Calculated properties

monoclinic ZrO2 in P21/c, Mg on Zr's site next to a vacancy of O, charge +1, spin 1/2, on the O site with 3 Zr at a mean 2.09 Å, about C1 symmetry, nucleus: Zr with 7 O at 2.09 to 2.34 Å, 3.9 Å from the atom with the most spin by HSE (remark: this charge is never the stable one; the isotropic part lacks core polarization) → ⁹¹Zr dipolar hyperfine term T (A∥ = a$_{iso}$ + 2T) 0.08 MHz
ordered Hf$_{0.5}$Zr$_{0.5}$O$_2$ in No. 7, Si$_\text{Hf}$-H$_\text{i}$ associate, polar orthorhombic phase, Hf and Zr in alternate (001) planes, charge 0, spin 1/2, about C1 symmetry, nucleus: Zr with 7 O at 2.09 to 2.31 Å, 3.3 Å from the atom with the most spin by DD-PBE0 on HSE06 geometries (remark: this charge is never the stable one; the isotropic part lacks core polarization) → ⁹¹Zr dipolar hyperfine term T (A∥ = a$_{iso}$ + 2T) -0.80 MHz